r²SCAN run on alpha-Al2O3, nitrogen atom occupying an oxygen lattice site complexed with an oxygen vacancy defect, spin-polarized, total moment 0 μB at charge state +1 and 1 μB at charge state 0 (remark: such barriers missed their lab check, and real ones can be far lower) finished: activation barrier for capture of an electron at charge +1, Marcus model = 0.99 eV, classical hole-capture energy barrier from the crossing of the configuration-coordinate curves, initial charge 0 = 0.63 eV, nonradiative hole capture barrier in the Marcus approximation, charge state 0 before capture = 0.52 eV
HISS run on C (Fd-3m), Be on C's site next to interstitial H, net spin 1 μB at charge 0 and 0 μB at charge -1 (remark: such barriers missed their lab check, and real ones can be far lower) finished: nonradiative hole capture barrier in the Marcus approximation, charge state -1 before capture = 0.24 eV